GW (G₀W₀@r²SCAN) predicts that Hf3 N2 O3 (#8) has a computed direct band gap of 5.18 eV, a QP weight at the VBM of 0.78, a quasi-particle pole strength at the conduction band bottom of 0.81, a computed E_gap with SO coupling of 4.90 eV and a computed lowest direct bandgap including spin-orbit interaction of 5.16 eV.

r²SCAN+U gives Bi1 Fe1 Mn1 O6 Sr1 (#146) an effective mass of conduction electrons within the a–b plane of 0.84 m_0 and an electron effective mass along [001] of 0.75 m_0.

r2SCAN gives Lu5 Si3 (#193) a formation enthalpy of -0.76 eV per atom.

r²SCAN + spin-orbit coupling gives antiperovskite manganese copper nitride a Cu orbital moment for magnetization along the a axis of 0.018 Bohr magnetons.

r²SCAN + spin-orbit coupling predicts that C₂H₅Cl₃O (#29) has a spin splitting of the valence band of 4 meV and a CB spin splitting of 0.00 meV.

GW (G₀W₀@r²SCAN) gives Cd1 Cu2 S2 Se2 Si1 (#42) a QP weight at the VBM of 0.71 and a quasi-particle pole strength at the conduction band bottom of 0.79.

r²SCAN+rVV10 gives Ba1 Sb2 Sn2 (#139) a mean atoms-in-molecules (AIM) charge on Ba of 1.32 e, a mean atoms-in-molecules (AIM) charge on Sn of 0.06 e and a mean atoms-in-molecules (AIM) charge on Sb of -0.72 e.

r2SCAN gives Au1 Co1 Rh2 Sc4 (#166) a density of states at the Fermi level of 0.55 per eV per atom.

r2SCAN predicts that Li1 P2 Pa1 Pt2 (#164) has a shortest Pt–P bond length of 2.37 Å, a shortest Li–Pt bond length of 2.84 Å and a shortest Pa–P bond length of 2.98 Å.

r²SCAN+U predicts that VMoO5 (Cm) has an abs(C_Q) for Mo of 5.26 MHz and a highest-frequency Mo NQR line of 1.42 MHz.

r2SCAN predicts that Ag2 F8 In1 Sr1 (#2) has a C45 of -2.4 GPa, a C46 of 5.3 GPa and a C56 of -1.2 GPa.

r2SCAN gives C1 Cr1 Ga1 Ta1 (#186) a Re(ε) at 633 nm of 7.3 and an imaginary part of the relative permittivity at 633 nm of 20.

r²SCAN+U predicts that Ni1 O6 Re1 Sr2 (#87) has a crystal density of 7.03 g/cm³.

r2SCAN gives Ag1 Ba1 F11 Zr2 (#88) a shortest Zr–F bond length of 2.02 Å, a shortest Ag–F bond length of 2.31 Å and a shortest Ba–F bond length of 2.71 Å.

r2SCAN gives Ga2 N1 Nb4 (#55) an electric field gradient V_zz at Ga of -8.89 ×10²¹ V/m², a (V_xx − V_yy)/V_zz at the Ga site of 0.71, an abs(C_Q) for Ga of 36.8 MHz, a highest-frequency Ga NQR line of 19.9 MHz, an electric field gradient V_zz at N of 0.46 ×10²¹ V/m² and a (V_xx − V_yy)/V_zz at the N site of 0.22.

r2SCAN predicts that NdMgSn (I4/mmm) has a shortest Mg–Sn bond length of 3.12 Å and a shortest Nd–Sn bond length of 3.22 Å.

HSE06 gives Bi2 Li4 Ra1 (#166) a computed direct band gap of 0.95 eV, a computed E_gap with SO coupling of 0.24 eV and a computed lowest direct bandgap including spin-orbit interaction of 0.34 eV.

r²SCAN+rVV10 gives Hg1 Po1 Rb2 S1 (#11) a mean Rb Bader volume of 30.9 Å³, a mean Hg Bader volume of 34.0 Å³, a mean Po Bader volume of 59.9 Å³ and a mean S Bader volume of 38.6 Å³.

r²SCAN+rVV10 gives Ba2 Ga1 O1 Sb1 (#11) an electric field gradient V_zz at Ga of -10.2 ×10²¹ V/m², a (V_xx − V_yy)/V_zz at the Ga site of 0.22, an abs(C_Q) for Ga of 42.1 MHz, a highest-frequency Ga NQR line of 21.2 MHz, an electric field gradient V_zz at Sb of -17.1 ×10²¹ V/m² and a (V_xx − V_yy)/V_zz at the Sb site of 0.37.

r²SCAN+rVV10 predicts that Mo1 Nb3 Te8 (#6) has a Nb 4d orbital occupancy per atom of 4.3, an occupied Nb 4d band center relative to the Fermi level of -2.31 eV, a Mo 4d orbital occupancy per atom of 5.4, an occupied Mo 4d band center relative to the Fermi level of -2.30 eV, a Te 5s orbital occupancy per atom of 1.8 and an occupied Te 5s band center relative to the Fermi level of -11.20 eV.

r2SCAN predicts that CsIO₄ (cesium metaperiodate) (#62) has a Cs 5p orbital occupancy per atom of 6.0, an occupied Cs 5p band center relative to the valence band maximum of -4.75 eV, an I 5p orbital occupancy per atom of 1.6, an occupied I 5p band center relative to the valence band maximum of -4.29 eV, an O 2p orbital occupancy per atom of 4.9 and an occupied O 2p band center relative to the valence band maximum of -1.30 eV.

r²SCAN+rVV10 shifted to the HSE06 gap gives Al1 Br4 Hg2 K1 (#1) a RI (long-wavelength limit) of 2.05, an electronic contribution to the dielectric constant of 4.21, a real part of the complex refractive index at 589 nm of 2.29, an optical birefringence (λ → ∞) of 0.372, an optical anisotropy Δn (589 nm) of 0.813 and a photon energy at which the direct absorption coefficient reaches 1 μm⁻¹ of 2.40 eV.

r2SCAN gives B20 Na3 (#65) a C11 of 359 GPa, a C12 of 127 GPa, a C13 of 14.5 GPa, a C22 of 339 GPa, a C23 of 11.1 GPa and a C33 of 355 GPa.

r2SCAN gives Bi1 Cu6 Pd12 (#148) a mean Pd Bader volume of 15.6 Å³, a mean Cu Bader volume of 11.6 Å³ and a mean Bi Bader volume of 17.1 Å³.